## GeSiS2Se2 [C2]
DFT (PBEsol) results
harmonic average of the effective mass of holes over crystal directions: 1.049 m_e
Hill shear modulus: 15.27 GPa
Young's modulus (Voigt–Reuss–Hill average): 37.40 GPa
Poisson's ratio (Voigt–Reuss–Hill average): 0.225
longitudinal wave velocity of the polycrystalline aggregate: 3.441 km/s

## CuPt-ordered InGaP2 [R3m], -1.5% biaxial strain in the (0001) plane
GLLB-SC results
harmonic average of the effective mass of holes over crystal directions: 0.231 m_e

## In5AlP5As [P3m1], +1.6% uniaxial strain along [1-100]
DFT (PBEsol) results
harmonic average of the effective mass of holes over crystal directions: 0.126 m_e
strain-induced change in total energy: 1.763 meV atom⁻¹
applied uniaxial stress (σ > 0 for tension): 1.425 GPa

## ScGaAl2N4 [P-42m]
DFT (PBE) results
harmonic average of the effective mass of holes over crystal directions: 2.611 m_e

## Sc2PbS4 [Pnma]
DFT (PBE) results
harmonic average of the effective mass of holes over crystal directions: 0.642 m_e

## YAl3O6 [C2/m], -3.6% biaxial strain in the (001) plane, other dimensions held
vdW-DF-cx results
remark: doubtful
harmonic average of the effective mass of holes over crystal directions: 1.418 m_e

## zinc sulphide (ZnS) [P3m1, #156], under uniaxial strain of -3.6% in the [0001] direction, other dimensions fixed
DFT (PBEsol) results
harmonic average of the effective mass of holes over crystal directions: 0.380 m_e
strain-induced change in total energy: 12.49 meV atom⁻¹
applied uniaxial stress (σ > 0 for tension): -5.555 GPa
observed: unstrained ZnS (phase not stated): hole mass 0.58 m_e (300 K, zincblende and wurtzite not distinguished)

## BiLuO3 [P3m1]
PBE+D3(BJ) results
harmonic average of the effective mass of holes over crystal directions: 0.543 m_e

## phosphorus triiodide (PI3) [P63, #173]
rev-vdW-DF2 results
remark: doubtful
harmonic average of the effective mass of holes over crystal directions: 1.979 m_e

## NaLaAsI [P4/mmm]
DFT (PBEsol) results
remark: doubtful: the gap is so narrow that the bands may be inverted
harmonic average of the effective mass of holes over crystal directions: 0.168 m_e

## MgAg2SiSe4 [I-4, #82]
DFT-LDA results
remark: doubtful
harmonic average of the effective mass of holes over crystal directions: 0.961 m_e

## MgCd2SnO4 [Amm2, #38], under uniaxial strain of +2% in the [010] direction, other dimensions fixed
PBE+D3(BJ) results
harmonic average of the effective mass of holes over crystal directions: 0.766 m_e
strain-induced change in total energy: 0.301 meV atom⁻¹
applied uniaxial stress (σ > 0 for tension): 1.624 GPa